Formula; System; Method; Remark; Bonded S–C distance [Å]; Shortest S–Ni_surf bond distance [Å]; Longest S–Ni bond length to the surface [Å]; Height above the topmost non-hydrogen atom of the adsorbate-free surface [Å]
uncovered (111) face of nickel; "S atom (in C2H5S; bonded to C, and to 3 Ni of the surface) of reacted EtSH (split into C2H5S (on Ni) and H (on Ni)), surface coverage 1.20 nm⁻²"; r2SCAN+rVV10; other products may be lower; 1.85; 2.12; 2.16; 1.6